Simulation summary

CNb (No. 225), Cl_i, host C forced off its site and replaced there by Cl, exposed to 1 bar HCl + 1 bar H2, compound formation suppressed / PBEsol on rescaled r²SCAN geometries (remark: not checked against measurements; the defect's cell may have distorted, which slightly raises its energy; the small cell strains the interstitial, raising its energy) / log10 of the chlorine solubility (atoms per host atom) at 100 °C -106.5 / log10 of the chlorine solubility (atoms per host atom) at 400 °C -60.8 / log10 of the chlorine solubility (atoms per host atom) at 800 °C -39.5
SiO2(101) (α-cristobalite, 4.9 single silanols/nm²), reaction O-GaCl2* + H2O → O-GaCl(OH)* + HCl (co-reactant's ligand exchange; following O-H* + GaCl3 → O-GaCl2* + HCl; the grafted Ga is bonded to one O and one OH of the surface), lateral cell size 1.63 nm² / transition-state theory on rev-vdW-DF2//r²SCAN+rVV10 (remark: r2SCAN+rVV10 missed its lab check on barriers; a higher saddle may lie on the way) / log10(k/s⁻¹) from the adsorbed state at 400 °C 2.8
Au(111) surface carrying 1.1 adsorbed oxygen atoms per nm², with no termination before adsorption, reaction 1/2 O2(g) → O(surface), A = 0.87 nm² per surface cell / rev-vdW-DF2//r²SCAN+rVV10 (remark: r2SCAN+rVV10 missed its lab check) / integral reaction energy at this coverage, averaged from zero coverage -0.13 eV
a-In-Zn-O (cation ratio In:Zn = 1:5), Zn atom (bonded to 4 O; 3.78 Å from the defect) at an O vacancy (charge 0; the missing O was bonded to 2 In and 2 Zn; nearest metals In at 1.7 Å, Zn at 1.9 Å, Zn at 2.1 Å, In at 2.9 Å and Zn at 3.2 Å) / r²SCAN (remark: such values missed their lab check; a learned potential made the glass; it may ionize in a larger cell) / C_Q(⁶⁷Zn) -13.8 MHz / asymmetry parameter η of the electric field gradient tensor 0.31
O6Pb2TiZr (No. 160), Pd_Pb, at the 3a Wyckoff position with 9 O nearest neighbours, average distance 2.77 Å / HSE06 / nearest-neighbour Pd–O distance, charge state -1 2.20 Å / magnitude of the Pd displacement from its lattice site for defect charge -1 1.42 Å / nearest-neighbour Pd–O distance, charge state -2 2.09 Å / magnitude of the Pd displacement from its lattice site for defect charge -2 1.42 Å
Cu2O(111) (clean surface), C atom (bonded to H and 2 C; one of 5 alike) of intact adsorbed aniline, adsorbed at a surface density of 0.81 × 10¹⁴ per cm² / r²SCAN ΔSCF on r²SCAN+rVV10 geometries (remark: its lab check passed, but had no case like this; another termination may be more stable; the surface is metastable, as it has a lower form; includes a rearrangement of the slab; less sure, as electrons probably drifted into a level that the hole pulls down) / BE(C 1s) relative to E_vac of the surface prior to adsorption (single-line experimental calibration) 289.86 eV
MgO (Fm-3m), Ti on Mg's site, charge +1, spin 1/2, about D4h symmetry, nucleus: O with 1 Ti at 2.01 Å and 5 Mg at 2.14 to 2.21 Å, 2.01 Å from the atom with the most spin, mean of 2 alike / r²SCAN on HSE06 geometries / ¹⁷O nuclear quadrupole coupling e²Qq/h -0.16 MHz / Voronoi spin population of the atom -0.009 electrons
a-In-Ga-O (cation ratio In:Ga = 3:1), In atom (bonded to 5 O at 2.07 to 2.36 Å), quenched structure 5, no defects / r²SCAN with semicore states (remark: such values missed their lab check, which had only other elements; a learned potential made the glass) / QCC C_Q for In-115 279 MHz
β-Si3N4(0001) with 6.0 NH2 and 6.0 NH per nm², band of the Mo-N stretch of N bonded to two C and Mo (mixed with the skeletal bend at Mo bonded to four N; the higher in wavenumber of 2 such; one mode per cell) at the reacting site after the step N-H* + Mo(NtBu)2(NMe2)2 → N-Mo(NtBu)2(NMe2)* + HNMe2, 1.5 nm² cell / rev-vdW-DF2 (remark: not checked against measurements; the product may have lower forms) / IR intensity per cell with the field normal to the surface 0.2 km/mol
GaInO4Zn (No. 10), O_i–Al_Ga center, Ga and Zn ordered in rows, charge -2, C1 symmetry, further mode above the host's phonon bands: the 2nd highest of 4, largest on an O with 2 Ga and 1 Zn as neighbours / r²SCAN (remark: the structure may be metastable in r2SCAN) / ν_harm 769 1/cm
amorphous In-Ga-Zn oxide (In:Ga:Zn = 3:1:1), O atom (bonded to 4 In; 2.64 Å from the defect) at an O vacancy (charge 0; the missing O was bonded to 2 In, 1 Ga and 1 Zn; nearest metals Ga at 1.4 Å, In at 2.0 Å, In at 2.2 Å, Zn at 2.6 Å and Ga at 3.2 Å) / LAK on r²SCAN geometries (remark: such values missed their lab check; a learned potential made the glass; it may ionize in a larger cell) / oxygen-17 quadrupolar coupling C_Q -1.89 MHz
rearranged fluorinated (10-10)-oriented wurtzite ZnO surface with F, after adsorption of 1.5 × 10¹⁴ HF molecules/cm², removal of one surface atom as ZnF2(g), A = 1.34 nm² per surface cell / RPBE//r²SCAN+rVV10 (remark: not checked against measurements; a rebuilt layer, which a real surface needn't reach; an upper bound) / energy cost of removal at the easiest site found, with any ligands abstracted from the surface 1.40 eV
AlN(10-10) (clean surface), C atom (bonded to H and 2 C; C-C 1.39 to 1.40 Å) of adsorbed HfCp(NMe2)3 (with a ligand detached from its metal), adsorbed at a surface density of 0.59 × 10¹⁴ per cm² / r²SCAN+rVV10 (remark: partly dissociated, with a bond stretched by over 18%; at best metastable, as a reacted form is lower) / bond length d(C-H) 1.08 Å / height above the topmost non-hydrogen atom of the adsorbate-free surface 3.5 Å
HCOOH/InP(110), clean surface, 0.68 intact molecules per nm² / HSE06-D3//r²SCAN+rVV10 (remark: the same calculation in r2SCAN+rVV10 missed its lab check) / adsorption energy, defined as E(adsorbate/surface) − E(surface) − E(free adsorbate) -0.96 eV
bare Al(111), Si atom (in Cl5Si2; bonded to 3 Cl and Si) of reacted Si2Cl6 (split into Cl5Si2 (on Al) and Cl (on Al)), coverage 0.91 per nm² / r²SCAN on r²SCAN+rVV10 geometries (remark: other products may be lower; a charge-transfer final state, so the main line may lie higher) / final-state Bader charge of Si, including the core-hole charge 1.31 e / extra electrons in the adsorbate's Bader volumes with the core hole relative to the ground state (overestimate of charge transfer) 0.64
4H-CSi, complex of silicon-site vanadium and silicon-site beryllium, 4H polytype, charge -2, spin 1/2, on the hexagonal site of Si and the quasi-cubic site of Si, about Cs symmetry, nucleus: Be with 4 C at 1.88 to 1.96 Å, part of the defect, 2.9 Å from the atom with the most spin / HSE06 / A_iso(⁹Be) 0.67 MHz / ⁹Be dipolar HFC constant A_dip (A∥ = A_iso + 2A_dip) -0.43 MHz / beryllium-9 nuclear quadrupole coupling constant (NQCC) 0.47 MHz / ηQ 0.04 / Voronoi spin population of the atom -0.006 electrons / local p-channel spin population (PAW-sphere projection) -0.003 electrons
amorphous AlOF, ligand transfer F* + AlCl2(CH3) → Cl* + AlFCl(CH3), which hands Cl to a top Al atom (originally bonded to 4 F and 2 O), 1.39 nm² cell / r²SCAN+rVV10 (remark: not checked against measurements; one site of one small amorphous model; the starting site has a lower form) / reactant adsorption energy before reaction (negative means binding) -1.74 eV / energy of the separated products relative to the separated reactants 0.09 eV / energy of the adsorbed product state with respect to the separated reactants -1.49 eV / E_des of the gaseous product 1.58 eV
amorphous HfO2 with 6.7 OH groups/nm², Ga atom (bonded to 3 Cl, and to O of the surface) of intact adsorbed GaCl3, adsorbed at a surface density of 0.84 × 10¹⁴ per cm² / PBEsol ΔSCF on r²SCAN+rVV10 geometries (remark: its lab check passed, but had no case like this; one small patch, and a learned potential made the glass; its calibration, in a metal, may not carry over; a bond of the surface opens) / BE(Ga 2p3/2) relative to E_vac of the surface prior to adsorption (single-line experimental calibration) 1122.88 eV
(CH3)3CNH2* → (CH3)3CNH* + H* on Mo(110) already carrying 2.9 × 10¹⁴ (CH3)3CN/cm², lateral cell area: 1.75 nm² / RPBE//rev-vdW-DF2 (remark: the clean surface's cell may differ in width) / coverage-induced shift of the transition-state energy from its clean-surface value, both relative to the gas phase 1.88 eV
Ru (No. 194), ordered alloy with Ge substituting for 1 of 16 Ru atoms, neutral Ru15Ge supercell, space group P-6m2 / RPBE / average lattice parameter a referred to the host unit cell 2.740 Å / mean cell parameter c, normalised to the host cell 4.320 Å
H_i near the o-Hf0.5Zr0.5O2(100)/a-Al2O3 interface, 3.6 Å into the amorphous Al2O3 from interface 1, bonded to 1 O at charge +1, bonded to 2 Al at charge -1, Fermi level at the VBM of orthorhombic Hf0.5Zr0.5O2, against H2 molecules / HISS (remark: one site in one model; includes a wider rearrangement of the stack; not checked against measurements) / E_form(q = +1) -3.73 eV
monoclinic HfO2, space group P21/c, with Sr on 6.25% and Nb on 12.5% of cation sites, zero pressure, one Hf26Nb4Sr2O64 SQS / HSE06 (remark: not checked against measurements) / shortest lattice parameter of the pseudocubic cell 5.148 Å / second-longest pseudocubic lattice parameter 5.190 Å / pseudocubic long-axis length 5.311 Å
an N vacancy near the interface of Si3N4 on GaN(1-100), 0.5 Å into the GaN from interface 2, at a site bonded to 3 Ga + 1 Si / HSE06 (remark: one site in one model) / total spin magnetisation in charge state +3 0.00 Bohr magnetons / closest Ga–Ga distance across the vacancy at charge +3 3.52 Å
clean InN (11-20) facet, reaction GaH(g) → GaH* (adsorption of a growth species), lateral cell area of 1.40 nm² / RPBE//r²SCAN+rVV10 (remark: not checked against measurements) / adsorption energy Ead (more negative means stronger binding) -1.93 eV
one water molecule incorporated either molecularly or dissociatively (two OH) in amorphous InGaO of composition In:Ga = 1:5, averaged over sites lining voids, EF at EC, relative to water in the gas phase / HISS (remark: a learned potential made the glass; not checked against measurements, and a related check on crystals missed; without dispersion) / formation enthalpy, charge 0, dissociated into two hydroxyls -0.78 eV / defect formation energy in charge state 0, molecular (undissociated) form -0.40 eV
shorted Hf0.5Zr0.5O2-based FeCAP (Pca21 phase, (111) orientation) with Pt(111) electrodes, 6 cation planes thick, ordered alloy, fcc Pt strained to fit the film, abrupt single-domain model, polarization counted from cubic fluorite, with 1/2 N added for each outermost cation at its top interface, polarized toward the top interface / HSE06 band edges on the r²SCAN+rVV10 line-up (remark: this method missed its lab check; an electrode reconstructed) / electron SBH at the interface on the tail side of the polarization vector 2.82 eV / n-type Schottky barrier with polarisation pointing towards the interface 2.52 eV / depth of the valence-band maximum below the electrode Fermi level (P away from the interface) 2.96 eV / Schottky barrier for holes ΦBp (P toward the contact) 3.26 eV
BaF2(111) slab, reaction BaH* + F* + H2(g) → BaH2* + HF(g) at a top Ba atom (originally bonded to 7 F), A = 1.48 nm² per surface cell / HSE06-D3(BJ)//r²SCAN+rVV10 (remark: not checked against measurements) / ligand-uptake reaction energy 2.30 eV
clean TiN(100) surface after uptake of 11.2 I atoms/nm², A = 0.71 nm² per surface cell / r²SCAN+rVV10 (remark: a rebuilt layer, which a real surface needn't reach) / N_broken (back bonds, per cell) 5
bare amorphous Al2O3, etch step CH3Cl(g) → CH3 (on 1 O) + Cl (on 1 Al), with the surface's O-Al and O-Al formed, and O-Al parted (CH3Cl breaking its C-Cl bond), 1.11 nm² cell / HSE06-D3(BJ)//r²SCAN+rVV10 (remark: one patch of a glass that a learned potential made) / theoretical E_gap (thin slab, incl. surface states, before reaction) 5.36 eV / E_HOMO − E_vac of the slab before reaction -8.05 eV / LUMO level of the slab before the etch step (E_vac = 0) -2.69 eV / theoretical E_gap (thin slab, incl. surface states, TS) 4.41 eV / theoretical electronic band gap of the product-adsorbed thin slab, with surface states included 4.71 eV
CCO* → C2* + O* on Rh(111) already carrying 3.0 × 10¹⁴ CHC/cm², lateral cell area: 1.01 nm² / harmonic transition-state theory on rev-vdW-DF2 (remark: this method missed its lab check on clean surfaces' barriers) / log₁₀ of the forward rate constant kf (s⁻¹) at 200 °C -16.5 / log₁₀ of the forward rate constant kf (s⁻¹) at 300 °C -11.4 / log₁₀ of the forward rate constant kf (s⁻¹) at 400 °C -7.9 / log10 of the site-normalized backward rate constant in s⁻¹ at unit coverages, 300 °C -0.5
cyclic CH(SiCl3)CHCHCHCH adsorbed on the Si-terminated HfSi(210) surface (lattice parameters b < c < a) / rev-vdW-DF2 (remark: this method missed its lab check on binding energies) / harmonic Gibbs free energy of adsorption at 10 Pa and 200 °C 0.18 eV / harmonic Gibbs free energy of adsorption at 10 Pa and 300 °C 0.46 eV / harmonic Gibbs free energy of adsorption at 10 Pa and 400 °C 0.73 eV
aqueous YF2(H2O)-OY(OH)2(H2O) + HF reaction (Y–O cleavage, Y2O3 cluster model), 3 additional explicit water molecules, 1 M etchant, pathway in which the metal first binds the incoming group / r²SCAN-D4/SMD//B3LYP-D4 (remark: this method missed its lab check; the metal has fewer neighbors than in many solids, so may react far more easily than its film; the metal may hold too few waters; ωB97M-V's barriers on metals are below measured ones; forms with a further bridge, which can be much lower, were left out) / activation free energy at 25 °C (largest rise from the reactants or any earlier minimum) 31.1 kJ/mol / base-10 logarithm of the per-bond Eyring rate in s⁻¹ at 25 °C and an etchant concentration of 1 mol L⁻¹ 7.4